Calculated properties

PET-OMat-S (machine-learned potential) gives V_{N}× in GaN (36-atom supercell at +4.5% equibiaxial strain parallel to (0001), N-rich growth conditions) an E_form of 2.75 eV.
PBE gives a (112̄0)-oriented K₄NaCl₅ surface (R3̄m, no. 166) (6.6-Å-thick slab) an E_vac − E_VBM of 5.71 eV.
HSE06 gives SiSn (Imm2, no. 44) a theoretical E_gap of 0.33 eV.
PBE gives Ca₃MgF₈ (Immm, no. 71) a cell volume per atom of 15.0 Å^3/atom.
PBEsol predicts that SnGe₂SSe₂ (P3m1, no. 156) has a cell volume per atom of 22.4 Å^3/atom.
SevenNet-l3i5+D3(BJ) (machine-learned potential) predicts that In₆Te₃Se₂S (Cm, no. 8) has a formation energy per atom of -0.38 eV/atom.
PBEsol gives Hf_{Ti}× in a sheet of Hf₂TiS₆ (relative to the pure elements, supercell of 36 atoms) an E_form of -0.83 eV.
PBE predicts that V_{O}× in RuO₂ (Pa3̄, no. 205) (24-atom simulation cell, O-rich chemical potentials) (remark: doubtful: it includes the strain energy of another functional's geometry) has an E_form of 3.80 eV.
PET-OMAD-S (machine-learned potential) predicts that the (110) surface of MoGeSi (I4mm) (6.9 Å film) has a surface formation energy of 1.91 J/m^2.
PBE predicts that Mg3Cd5S8 (Pm) (remark: doubtful: it includes the strain energy of another functional's geometry) has a formation energy per atom of -0.91 eV/atom.
HSE06@PBE predicts that a (110)-oriented ferroelectric NaNO₂ surface (9.1-Å-thick slab) has a theoretical E_gap of 4.47 eV. In experiments on bulk NaNO2 (Imm2), the optical gap is 3.14 eV (293 K).
PBE predicts that a (110)-oriented B2 RuAl surface (Pm3̄m, no. 221) (10.5-Å-thick slab) has a DOS within ~0.2 eV of EF of 0.908 states/eV per atom.
PBE predicts that a (110)-oriented Nb₃W surface (Fm3̄m, no. 225) (6.9-Å-thick slab) has a DOS within ~0.2 eV of EF of 1.149 states/eV per atom.
r2SCAN gives a (100)-oriented Cd₂ZnS₃ surface (C2, no. 5) (18.0-Å-thick slab) an electron affinity (EA) of 4.25 eV.
HSE06@PBE gives the (010) surface of SnGeN2 (Ima2) (3.8 Å film) a theoretical E_gap of 1.81 eV.
PET-OMat-S (machine-learned potential) predicts that a (001)-oriented ScInN₂ surface (I4₁/amd, no. 141) (9.1-Å-thick slab) has a surface formation energy of 0.92 J/m^2.
PBE gives a sheet of WSeTe a lattice parameter along the a axis of 3.437 Å and a separation of the outermost nuclei along the surface normal of 3.497 Å.
SevenNet-l3i5 (machine-learned potential) gives the (11-20) surface of GaAl4P2Sb3 (R3m) (6.2 Å film) a surface formation energy of 0.53 J/m^2.
r2SCAN gives a (112̄0)-oriented SnGe₄STe₄ surface (R3m, no. 160) (4.2-Å-thick slab) an E_vac − E_VBM of 4.71 eV.
r2SCAN+rVV10 gives a 2D sheet of PbBr₂ (P6₃mc, no. 186) (2-layer slab) an electron effective mass of 0.33 m_0.
r2SCAN predicts that In₄Al₂B₂Sb₇As (Amm2, no. 38) has an enthalpy of mixing ΔH_mix from the Pmm2 end members In₂AlBSb₄ and In₂AlBAs₄ of -6.861 meV/atom.
PBE+D2 predicts that Al₄C₂SO (Pm, no. 6) (remark: doubtful: it includes the strain energy of another functional's geometry) has an enthalpy of mixing ΔH_mix from the R3m end members Al₂CO and Al₂CS of 33.48 meV/atom.
PBE gives C_{N} in TaMoN₂ (P3̄m1, no. 164) (5.56% C doping) a DOS within ~0.4 eV of EF of 0.374 states/eV per atom.
MACE-MPA-0 (machine-learned potential) gives Si₂CGe (P3m1, no. 156) (remark: doubtful: it relaxed to a cell whose proportions differ from the given one's by over 8%) a formation energy per atom of 0.26 eV/atom.
PBE predicts that GaIn2H9 (P-3m1) has a formation energy per atom of 0.32 eV/atom.
PET-OMat-S (machine-learned potential) gives a (010)-oriented ZrTiO₄ surface (P2₁/m, no. 11) (5.4-Å-thick slab) a surface formation energy of 0.87 J/m^2.
r2SCAN predicts that a 2D sheet of SbBr₃ (C2/m, no. 12) (1L) has a theoretical minimum vertical band gap of 2.943 eV.
LDA gives Ti_{Te}× (next to 3 Ti) in HfTiSe₂Te₂ (P3m1, no. 156) (relative to the pure elements, supercell of 24 atoms) (remark: doubtful: it includes the strain energy of another functional's geometry) an E_form of 3.12 eV.
PBEsol gives a (110)-oriented B2 ScAg surface (Pm3̄m, no. 221) (12.0-Å-thick slab) a WF of 3.67 eV.
PBE0@PBE gives N substituting for O (site 2 of 3) in theta-Al2O3 (C2/m) (1 in 18) a theoretical energy gap between occupied and unoccupied states of 4.301 eV, a M_tot per cell of 1 μ_B and a largest atomic spin magnetic moment of 0.281 μ_B.
vdW-DF-cx gives a (110)-oriented TiSiGe surface (F222, no. 22) (4.3-Å-thick slab) a WF of 3.65 eV.
LDA gives La₂NbCrGe₆ (P3̄m1, no. 164) a DOS within ~0.4 eV of EF of 0.462 states/eV per atom.